Computed values

Calculations on Ga4Ca3Si2 in C2/m with DFT (r2SCAN) yield a cell volume per atom of 22.2 A^3/atom.